Simulation summary

- CrSnGeO6 [P4_2nm]: r2SCAN+U and HSE06 maximum squared thickness-shear coupling factor 17.3 %, maximum effective transverse piezoelectric coefficient e31,f 2.58 C/m2, maximum energy harvesting figure of merit 25.5 GPa